Computed values

SrMg6Zn6 (space group Immm, #71) was studied in r2SCAN, where its volume equals 19.1 Å³/atom.
Within r2SCAN, Ca2GaF7 (space group Pnma) is found to have a volume of 13.3 Å³/atom.